| crystal | symmetry | method | ΔE_mix vs. P42/mnm TiO2 and P42/mnm HfO2 [meV atom⁻¹] |
|---|---|---|---|
| HfTiO4 | I41md | PBE+U+D3(BJ) | 20.62 |